When a sheet of MoReS4 (C2/m) (1 layer) is calculated with LDA, the formation energy is -0.8 eV per atom.
When ordered Pt2Ge0.25Si0.75 (C2/m) is calculated with rSCAN (remark: doubtful: it includes the strain energy of another functional's geometry), the formation energy is -0.7 eV per atom.
We ran rSCAN on AgReO4 (I41/a) (remark: doubtful: it includes the strain energy of another functional's geometry) and found that its formation energy is -1.4 eV per atom. When AgReO4 (I41/a) is measured, the formation enthalpy is -176 kcal/mol (298 K).
We ran PET-OMAD-S (machine-learned potential) on a nanosheet of ordered Mo0.5W0.5Te2 (C2/m) (1 ML) (remark: doubtful: it includes the strain energy of another functional's geometry) and found that its formation energy is -0.1 eV per atom.
When Sn2Sb2Se5 (Cm) is calculated with PBE, the formation energy is -0.3 eV per atom. In the lab, Sn2Sb2Se5 (phase not stated) shows a formation enthalpy of -338.6 kJ/mol (298 K, EMF).
When ordered Hf0.5Zr0.5Si (Pmc21) is calculated with SevenNet-0 (machine-learned potential), the formation energy is -0.9 eV per atom.
We ran PBE+D3(BJ) on SbP (Aem2) and found that its formation energy is 0.2 eV per atom.
We ran PET-OMat-S (machine-learned potential) on ordered AgPTe2.5S0.5 (C2) (remark: doubtful: it relaxed to a cell whose proportions differ from the given one's by over 8%) and found that its formation energy is 0.0 eV per atom.
When ordered GaTe0.25Se0.75 (P3m1) is calculated with PBE+D3(BJ), the formation energy is -0.5 eV per atom.
When InGa2Al3P6 (Cm) is calculated with rSCAN (remark: doubtful: it includes the strain energy of another functional's geometry), the formation energy is -0.6 eV per atom.
We ran r²SCAN on Rb2PdC2 (P-3m1) and found that its formation energy is -0.1 eV per atom.
When ordered GaP0.25Sb0.75 (Amm2) is calculated with SCAN (remark: doubtful: it includes the strain energy of another functional's geometry), the formation energy is -0.2 eV per atom.
When SnHfO3 (R-3) is calculated with BLYP (remark: doubtful: it includes the strain energy of another functional's geometry), the formation energy is -2.6 eV per atom.
When La2CuSi (P4/mmm) is calculated with MACE-MPA-0 (machine-learned potential), the formation energy is -0.3 eV per atom.
When a nanosheet of Ti2WSSe5 is calculated with PBEsol (remark: doubtful: it includes the strain energy of another functional's geometry), the formation energy is -0.9 eV per atom.
We ran SevenNet-0 (machine-learned potential) on Cu2HfP2 (P-3m1) and found that its formation energy is -0.6 eV per atom.
We ran WC on ordered Cd0.25Hg0.75Se (P-43m) and found that its formation energy is -0.3 eV per atom.
We ran LDA on TiNiSi (P4/nmm) (remark: doubtful: it includes the strain energy of another functional's geometry) and found that its formation energy is -0.8 eV per atom.
We ran PBEsol on Nb2VCN2 (I4/mmm) and found that its formation energy is -1.0 eV per atom.
We ran PET-OMAD-S (machine-learned potential) on ordered Ga0.5Al0.5As0.5Sb0.5 (R3m) and found that its formation energy is -0.2 eV per atom.
We ran PET-MAD-S 1.6+D3(BJ) (machine-learned potential) on ordered ZnS0.6Se0.2Te0.2 (Imm2) and found that its formation energy is -0.9 eV per atom.
We ran PBE+D3 on LiSbSe2 (P4/nmm) and found that its formation energy is -0.7 eV per atom.
We ran PBE on InGaTe5 (I-4) (remark: doubtful: it includes the strain energy of another functional's geometry) and found that its formation energy is -0.2 eV per atom.
When ordered PtS0.5Te0.5Se (P3m1) is calculated with PBE+D3(BJ), the formation energy is -0.4 eV per atom.
We ran r²SCAN on NbSnS2Se2 (Pmm2) (remark: doubtful: it includes the strain energy of another functional's geometry) and found that its formation energy is -0.5 eV per atom.
When K4Na4AsPCl2 (Pm) is calculated with PBEsol, the formation energy is -0.8 eV per atom.
When InGa2Sb3 (I-4m2) is calculated with PET-OMat-S (machine-learned potential), the formation energy is -0.1 eV per atom.
When ordered PtSe0.25S1.75 (P3m1) is calculated with LDA (remark: doubtful: it includes the strain energy of another functional's geometry), the formation energy is -0.5 eV per atom.
We ran r²SCAN+rVV10 on Ni2PI (Pmn21) (remark: doubtful: it includes the strain energy of another functional's geometry) and found that its formation energy is -0.2 eV per atom.
We ran PET-MAD-S 1.6 (machine-learned potential) on a nanosheet of NbSnPtS6 and found that its formation energy is -0.7 eV per atom.
We ran AM05 on In5GaSb6 (Cm) and found that its formation energy is -0.1 eV per atom.
We ran PBE on PdRuSi (P-62m) (remark: doubtful: it includes the strain energy of another functional's geometry) and found that its formation energy is -0.4 eV per atom.